Simulation summary

Compound; Symmetry; System; Method; Remark; Result
near-interface Ga vacancy in a pseudomorphic Al0.5Ga0.5N/GaN(0001) heterostructure; -; 6.0 Å into the Al0.5Ga0.5N from interface 2, the N face, (000-1), of GaN against Al0.5Ga0.5N, at a site bonded to 4 N; HSE06; one site in one model; "net spin moment (charge state -2) 1 μB; shortest distance across the vacancy, N-N (charge state -2) 3.54 Å; largest Hirshfeld spin of one atom, on N (charge state -2) 0.73 μB"
reaction Al(N(CH3)2)(Me-amd)* → Al(Me-amd)* + N(CH3)2* on Al-terminated θ-CuAl2(001); -; Me-amd: N,N'-dimethylacetamidinate; optB88-vdW//rev-vdW-DF2; this method puts whole depositions too far uphill; reaction energy (each species adsorbed separately) 0.12 eV
gas-phase dissociative electron attachment e⁻ + Me2C=CH2 → CH3C(CH2)2⁻ + H; -; parent molecule: isobutene; r2SCAN-D4//ωB97X-D3(BJ); not checked against measurements; thermochemical threshold energy at 0 K 3.15 eV
underdense amorphous InGaZnO4 of density 5.53 g/cm³; -; Ga atom (bonded to 4 O at 1.82 to 1.93 Å), defect-free, quenched sample 1; r²SCAN; "such values missed their lab check; a learned potential made the glass"; "quadrupole coupling C_Q of ⁷¹Ga 18.3 MHz; field-gradient asymmetry η 0.48"
amorphous SiO2 with 4.1×10¹⁴ OH/cm²; -; "reaction [C4H7O2]* + HfCp(NMe2)3 → NMe2* + [C4H7O2]Hf(C5H5)(NMe2)2 (HfCp(NMe2)3 = (cyclopentadienyl)tris(dimethylamido)hafnium) at a full inhibitor layer of butanoic acid (bound by nPrCOOH + OH* → C4H7O2* + H2O; 3.4 per nm²), less one molecule per cell,, 1.45 nm² cell, gas at 10 Pa"; transition-state theory on rev-vdW-DF2//r2SCAN+rVV10; "not checked against measurements; a higher saddle may lie on the way; an unconfirmed saddle; one patch of a glass that a learned potential made; the by-product is still bonded; the separated products may be too high; the slab has a lower form; with estimated vibrations"; "log10 of the net rate per site in s⁻¹, ignoring competing reactions (150 °C) -15.8; log10 of the net rate per site in s⁻¹, ignoring competing reactions (250 °C) -13.8; log10 of the net rate per site in s⁻¹, ignoring competing reactions (350 °C) -12.3"
VC (vanadium carbide); Fm-3m; bound H–vacancy pair, with the vacancy on the C site,; r2SCAN+rVV10 on rescaled r2SCAN geometries; "not checked against measurements; run without spin, though r2SCAN would give the crystal moments"; "log10 of the vacancies per host atom needed to trap half of the H (100 °C) -26.3; log10 of the vacancies per host atom needed to trap half of the H (400 °C) -14.5; log10 of the vacancies per host atom needed to trap half of the H (800 °C) -9.1"
ordered Ge0.25Si0.75; P-4m2; substitutional Nb impurity at the Si site (Nb_Si), an ordered alloy, on the 2g site with 2 Si + 2 Ge neighbours at a mean 2.38 Å; r2SCAN with HSE06 band edges; "a charge may not be stable; this method missed its lab check on levels"; "zero phonon line (electron capture at charge +1) 0.52 eV; relaxation energy (electron capture at charge +1) 0.18 eV; mean phonon energy (electron capture at charge +1) 23 meV; lower bound on the Huang Rhys factor (electron capture at charge +1) 8.0; classical barrier to nonradiative capture (electron capture at charge +1) 0.15 eV; emission width at 300 K (electron capture at charge +1) 0.24 eV"
scission of surface-bound Rh(CO)3 into surface-bound Rh(CO)2 and CO on Rh(111); -; -; RPBE//rev-vdW-DF2; this method puts whole depositions too far uphill; reaction energy (each species adsorbed separately) -0.17 eV
aqueous [SiO(C2H2O3)(OH)2]²⁻; -; "tetrahedral, singlet, ligand bound by 1 alcohol O; ligand, in any protonation state: glycolate"; ωB97M-V/SMD//B3LYP-D4 with no outer waters; -; "Wiberg bond order from Si to the ligand's alcohol O 0.63; Wiberg bond order from Si to oxo 1.10; lowest Wiberg bond order from Si to hydroxide 0.67; highest Wiberg bond order from Si to hydroxide 0.69"
breakdown of CHC already adsorbed on copper (111) into CH* and adsorbed C; -; -; harmonic transition-state theory on r2SCAN+rVV10//rev-vdW-DF2; "the same calculation in rev-vdW-DF2 missed its lab check on barriers; the saddle has no imaginary mode on a rigid slab"; "log10 of the forward rate constant in s⁻¹ (200 °C) -17.5; log10 of the forward rate constant in s⁻¹ (300 °C) -12.2; log10 of the forward rate constant in s⁻¹ (400 °C) -8.5; log10 of the backward rate constant in s⁻¹ (300 °C, per site at unit coverages) 9.7"
Rh(CH3NC(CH3)NCH2)* → Rh* + CH3NC(CH3)NCH2* on RhAl(110) (mixed Al/Rh termination); -; -; RPBE//rev-vdW-DF2; this method puts whole depositions too far uphill; reaction energy (each species adsorbed separately) 0.00 eV
porous organosilicate glass (SiCOH) with a CH3:Si ratio of 2:3 (Si27C18O45H54 model); -; one HF molecule, at one cell's lowest site, centred 2.54 Å from the nearest atom of the undisturbed glass, closest contact H to O 1.69 Å; PBE0-D3(BJ) on r2SCAN+rVV10 geometries; "not checked against measurements; the glass is a bond-switching model"; solution energy (from the free gas, negative if bound) -0.46 eV
second activated complex formed as water breaks the Si–N bond of Si(NH2)3-NHBH2 (a cluster mimicking SiBN) in an aqueous medium; -; "3 further explicit waters, in pure water, associative path; at this point: Si-O forms and H transfer"; B3LYP-D4/C-PCM; -; "Si-N distance (bond to the leaving group) 1.797 Å; magnitude of the imaginary frequency 160 cm-1; Si-O distance (forming bond) 2.687 Å; angle between the forming bond and the bond to the leaving group 80 degrees"
unsupported (010) nanosheet comprising 6 cationic layers of m-Hf0.5Zr0.5O2 (P21/c); -; Hf and Zr in alternate planes, in-plane lattice relaxed, with areas as cut, bare; r2SCAN+rVV10; this method missed its lab check; "change from the bulk in the spacing between cation layers 1 and 2 (counted from the face with the higher vacuum level) -7.0 %; change from the bulk in the spacing between cation layers 2 and 3 (counted from the face with the higher vacuum level) 2.8 %; change from the bulk in the spacing between cation layers 3 and 4 (counted from the face with the higher vacuum level) 0.1 %; change from the bulk in the spacing between cation layers 4 and 5 (counted from the face with the higher vacuum level) 2.6 %; change from the bulk in the spacing between cation layers 5 and 6 (counted from the face with the higher vacuum level) -6.9 %"
CH3CH2C adsorbed on Si-terminated TiSi(210) (axes b < c < a); -; -; RPBE//rev-vdW-DF2; the same calculation in rev-vdW-DF2 missed its lab check; formation energy (against CH4(g) and H2(g)) 3.24 eV
single water molecule incorporated molecularly or as two hydroxyl groups in amorphous indium gallium zinc oxide (In:Ga:Zn = 3:2:1); -; at a site beside a void where it rests at charge 0 as two hydroxyls, with O bonded to Ga at 1.92 Å, In at 2.19 Å, In at 2.40 Å, and O bonded to In at 2.07 Å, In at 2.13 Å, Fermi level at the conduction band minimum, against water vapour; r²SCAN; "a learned potential made the glass; not checked against measurements, and a related check on crystals missed; without dispersion; one site in one model"; formation energy (charge 0) -1.51 eV